{"compound": "Zn2HgSeTe2", "space_group": "Imm2", "method": "HSE06", "longest distance from Hg to its first shell of neighbours [Å]": 2.802}
{"compound": "Cd2HgZnSe4", "space_group": "Cm", "system": "-0.8% biaxial strain in the (001) plane", "method": "HSE06", "longest distance from Hg to its first shell of neighbours [Å]": 2.658, "strain normal to the (001) plane [%]": 0.919}
{"compound": "ordered Mg0.4Cd0.4Hg0.2Te", "space_group": "Imm2", "system": "+0.8% biaxial strain in the (100) plane", "method": "r2SCAN", "longest distance from Hg to its first shell of neighbours [Å]": 2.863, "strain normal to the (100) plane [%]": -0.712}
{"compound": "HgSbP", "space_group": "Cm", "system": "+1.6% uniaxial strain along [010]", "method": "r2SCAN+D3(BJ)", "longest distance from Hg to its first shell of neighbours [Å]": 3.753, "mean transverse strain [%]": -0.987}
{"compound": "H2HgNCl", "space_group": "Pmma", "system": "+0.5% uniaxial strain along [010]", "method": "HSE06+D3", "longest distance from Hg to its first shell of neighbours [Å]": 2.085}